First-principles data

Task: estimate the HSE06 result for RaSSrTe (P2/m) (Pm order with 67% unlike pairs).
Answer: calculated band gap 2.56 eV

Task: estimate the GW (G0W0 from HSE06) result for Ga2InSe2Te (P3m1) (-1% biaxial strain in the (0001) plane).
Answer: calculated smallest direct gap 1.478 eV

Task: estimate the PBEsol result for AuPdV2 (P4/mmm) (on the lattice of V2PdCu).
Answer: elastic constant C13 242.8 GPa, elastic constant C33 475.6 GPa, elastic constant C44 177.3 GPa and Poisson's ratio (Hill average) 0.323

Q: What does DD-r²SCANH give for AgAlSc4Se8 (P-42m) (+2.4% uniaxial strain along [100], other dimensions held)?
A: The calculated smallest direct gap is 2.958 eV.

Q: What does HSE06 give for Ag6InNi3Sb (Cm) (-0.5% uniaxial strain along [010])?
A: The density of states within about 0.4 eV of the Fermi level is 0.312 states/eV per atom.

Q: What does HSEsol give for CaI4In2 (C2/m)?
A: The electron effective mass is 0.60 electron masses.

Task: estimate the LDA result for AlFe2Zn (I4/mmm) (no spin) (remark: doubtful: it includes the strain energy of another functional's geometry).
Answer: energy relative to the ferromagnetic start 80.95 meV per Fe atom

Q: What does HSE06 give for InSc2Zr (P4/mmm) (remark: without LO-TO splitting)?
A: The highest zone-center phonon is 211 cm⁻¹.

Task: estimate the r²SCAN+D3(BJ) result for C4H4O2 (P-1) (at 2 GPa) (remark: without LO-TO splitting).
Answer: highest zone-center phonon 3136 cm⁻¹

Task: estimate the MACE-MPA-0 (machine-learned potential) result for BiNaO6Pb2 (P4mm).
Answer: volume 16.9 Å³ per atom

Task: estimate the HSE06 result for BaFeP2Pt (F222) (-3% uniaxial strain along [110]) (remark: doubtful: it relaxed to a cell whose proportions differ from the given one's by over 8%).
Answer: magnetic moment 0.00 μB per atom

Task: estimate the HSEsol result for CoCr3 (Pm-3n) (-1.6% uniaxial strain along [001]).
Answer: calculated band gap 0.00 eV

Q: What does HSE03 give for AsBN4Si (R3)?
A: The calculated smallest direct gap is 5.456 eV.

Task: estimate the r2SCAN result for Pb4Se3Te (R3m).
Answer: density 6.210 g/cm³, mean distance to the nearest neighbour 2.894 Å, lattice constant a 4.248 Å, lattice constant c 61.25 Å and mean distance from the Pb site to its 4 nearest neighbours 3.063 Å

Task: estimate the HSE06 result for CaFe2O5Y (P4/mmm).
Answer: magnetic moment 1.00 μB per atom

Q: What does LDA give for Ta3V5 (P4/mmm) (remark: doubtful: it includes the strain energy of another functional's geometry)?
A: The formation energy is 0.06 eV per atom.

Q: What does PBEsol give for Co4Fe8Ge3Sn (P-43m)?
A: The elastic constant C44 is 133.5 GPa, the largest spin moment on one atom is 2.705 μB, the Poisson's ratio (Hill average) is 0.327, the longitudinal speed of sound in a polycrystal is 5.978 km/s, the transverse speed of sound in a polycrystal is 3.032 km/s and the elastic Debye temperature is 447.3 K.

Task: estimate the SevenNet-l3i5+D3(BJ) (machine-learned potential) result for AlKTe2 (P42/m).
Answer: volume 45.5 Å³ per atom

Task: estimate the PET-OMat-S (machine-learned potential) result for AgCaPt4 (F-43m).
Answer: longitudinal speed of sound in a polycrystal 3.776 km/s, transverse speed of sound in a polycrystal 1.770 km/s and elastic Debye temperature 225.2 K

Task: estimate the PBE0 result for Al2As2In3Sb3 (Cm) (at 2 GPa).
Answer: calculated smallest direct gap 1.596 eV

Task: estimate the SevenNet-l3i5 (machine-learned potential) result for InLa2O6Sc (C2/m) (remark: without LO-TO splitting).
Answer: highest zone-center phonon 637 cm⁻¹

Q: What does HSE06 give for AlGe2Mo2Pd3W (Pm) (on the lattice of Mo2WCo3AlGe2)?
A: The density of states within about 0.2 eV of the Fermi level is 0.409 states/eV per atom.

Q: What does PBEsol give for N2Sc3Ti (P63/mmc) (at 6 GPa)?
A: The reflectance at 589 nm is 40.71 %, the refractive index at 589 nm is 2.612, the extinction coefficient at 589 nm is 2.139, the refractive index at 193 nm is 1.823 and the extinction coefficient at 193 nm is 1.616.

Task: estimate the LDA result for orthorhombic copper zinc silicon selenide (at 2 GPa).
Answer: calculated band gap 0.50 eV
When Cu2ZnSiSe4 (wurtz-stannite, Pmn21) at ambient pressure is measured, the band gap is 2.15 eV (indirect, E perpendicular to c, extrapolated to 0 K).